First-principles data

Compound, Space group, Case, Method, Calculated HOMO-LUMO gap [eV]
ordered MoSe₀.₅Te₁.₅, #156, "selenium-site phosphorus (P_Se), 1 in 4", rev-vdW-DF2, 0.000